Calculated properties

| Compound | System | Theory | Remark | log10 of the reactive uptake coefficient at 300 °C, excluding site blocking by the layer |
|---|---|---|---|---|
| the reaction RuCl4* → RuCl3* + Cl* on Ru(0001) precovered with 5.9 Cl per nm² | 1.02 nm² cell | harmonic transition-state theory on RPBE//rev-vdW-DF2 | the barrier may be too high, as the path starts above the reactants' lowest state; any barrier to entering the layer is left out; only an estimate, as no saddle converged; may be too fast, as any rise to the separated fragments isn't counted | -9.3 |
| reaction Ir(CH2CHCHCH2)(Cp)* → Ir(cyclo[CCHCHCHCH])(CH2CHCHCH2)* + H* on Ir(211) precovered with 7.7 NH per nm² | in-plane cell area 1.82 nm² | harmonic transition-state theory on RPBE//rev-vdW-DF2 | any barrier to entering the layer is left out; may be too fast, as any rise to the separated fragments isn't counted | -23.7 |